DFT results

According to RPBE//rev-vdW-DF2, c-[C(C)CCHCHCH]* → CCHCHCHCC* on Ru(0001) (remark: not checked against measurements) has a Δ<sub>r</sub>E for separately adsorbed species of -0.47 eV.